DFT results

orthorhombic AgGaTe2 (Pmn21) by DFT (LDA) → density of states within about 0.4 eV of the Fermi level 0.148 states/eV per atom
monoclinic CuInSe3Sr (P21/m) by r2SCAN+D3(BJ)-ATM → mean electron mass 0.18 electron masses
monoclinic Au3Cd5 (C2/c), Sn_{Cd} defect (6-fold site), 1 out of 20 by DFT-r2SCAN (remark: doubtful) → density of states within about 0.4 eV of the Fermi level 0.242 states/eV per atom
orthorhombic AlCu2GaZn (Fmm2) by DFT-PBEsol → energy of formation -0.12 eV per atom
Heusler Ag2InY, (110) surface, 7.3-Å-thick slab by DFT (LDA) → density of states within about 0.2 eV of the Fermi level 0.650 states/eV per atom
Mg2GaAl3O8 (R3m), N substituting for O (next to 3 Al and 1 Mg), 1 in 32 by r2SCAN+rVV10 → net spin moment of the cell 1 μB, largest spin moment on one atom 0.605 μB
cubic AsFe3 (Pm-3m) by DFT (LDA) → density of states within about 0.2 eV of the Fermi level 1.615 states/eV per atom, mean Fermi velocity 1.594 10⁵ m/s, spin polarisation near the Fermi level -70.82 %, largest spin moment on one atom 1.122 μB
hexagonal Al2Fe3Ge (P63/mmc), (10-10) surface, 8.4-Å-thick slab by DFT-PBEsol → net moment 0.82 μB per atom